OH adsorbed on W(110), with half a layer of O in threefold hollows (2×1), coverage 0.88 per nm², intact
functional: r2SCAN+rVV10
shortest bond from adsorbate O to surface W: 2.10 Å
largest change in O-H bond length on adsorption: -0.004 Å

acetylacetone (enol) adsorbed on bare monoclinic WO3(001), molecular adsorbate, areal density 0.92 nm⁻²
functional: r2SCAN+rVV10
shortest bond from adsorbate O to surface W: 2.27 Å
largest change in O-H bond length on adsorption: -0.049 Å
largest change in C-O bond length on adsorption: 0.018 Å
largest change in C-C bond length on adsorption: -0.013 Å